GW (G₀W₀@PBE) run on TiHf₃O₈ (P4̄m2, tetragonal), at 16 GPa finished: calculated bandgap = 4.05 eV